DFT results

Crystal & Space group & System & Method & Calculated Eg [eV] \\
\hline
(010) CuHgSI surface & Pna2₁ & 12.5-Å-thick slab & GAM & 1.11 \\
(010) TaPd₂ surface & Immm & 9.6-Å-thick slab & DFT-HSE06 & 0.00 \\